Simulation summary

Within DFT-HSE06, AlIn3Ga4Sb8 in Cm, #8 (remark: doubtful: it includes the strain energy of another functional's geometry) is found to have an enthalpy of mixing ΔH_mix from the Cm end members InGaSb2 and AlGaSb2 of 4.151 meV/atom. Within PBE+D3(BJ), I substituting for S (site 5 of 6) in Hf3ZrS6Se2 in Cm (1 in 12) is found to have an a-axis lattice constant of 24.66 Å, a unit-cell edge length b of 3.644 Å, a lattice constant c of 6.306 Å, an avg. dopant–NN distance (3 neighbors) of 2.924 Å and a relative change in mean atomic volume of 2.104 %. The (001) face of FeB-type titanium monosilicide in Pnma, #62 (film 7.5 angstroms in thickness) was studied in DFT-PBE, where its density of states N(E) averaged over approximately E_F ± 0.2 eV equals 1.076 states/eV per atom. Within r2SCAN+D4, the (001) surface of alpha-cristobalite SiO2 in P41212 (7.1 Å film) (remark: doubtful: it includes the strain energy of another functional's geometry) is found to have a surface energy per unit area of 2.21 J/m^2. Experiment gives SiO2 (amorphous) a mean surface energy of 0.26 J/m² (296 K, total surface energy, anhydrous, heat of solution).